Computed values

With r²SCAN, we obtain for Ti5N3H2 (space group R-3m) an absorption of a small sphere in water (400 to 700 nm) of 17 μm²/μm³ and an absorption of a small sphere in water (700 to 1350 nm) of 4.5 μm²/μm³.